Computed values

According to DFT (r2SCAN), Ni4Sb4Ti2Zr (I-42m, #121) has an electron band mass of 1.20 mₑ.
According to DFT (r2SCAN), BCaGa2Ru2 (P4/mmm, #123) has an electric field gradient V_zz at B of 1.82 ×10²¹ V/m², a boron electric field gradient (EFG) asymmetry parameter of 0.00, a magnitude of the B quadrupole coupling constant of 1.79 MHz and a highest B NQR frequency of 0.893 MHz.
At the r2SCAN+rVV10 level, C5H11Cl2O3V (P-1, #2) shows a nearest-neighbour bond length d(H–C) of 1.09 Å, a nearest-neighbour bond length d(C–O) of 1.43 Å, a nearest-neighbour bond length d(V–O) of 1.57 Å and a nearest-neighbour bond length d(V–Cl) of 2.25 Å.
At the DFT (r2SCAN) level, Ti3Fe2Zn3 (P-62m) shows a magnetic ordering (Curie) temperature of 766 K, a MFA critical temperature T_c of 1010 K, a θ_CW of 1010 K and a width of the magnon spectrum of 443 meV.